| compound | space group | case | method | result |
|---|---|---|---|---|
| α-Al2O3 | R-3c, No. 167 | Ni_Al, charge 0, spin 1/2, about C1 symmetry | r²SCAN on HSE06 geometries | spin population summed over all Al atoms 0.01 electrons; spin population summed over all Ni atoms 0.85 electrons; spin population summed over all O atoms 0.14 electrons |
| wurtzite AlN | - | Sb_N, charge +1, spin 1/2, about C3v symmetry | HSE | spin population summed over all Al atoms 0.19 electrons; spin population summed over all N atoms 0.37 electrons; spin population summed over all Sb atoms 0.45 electrons |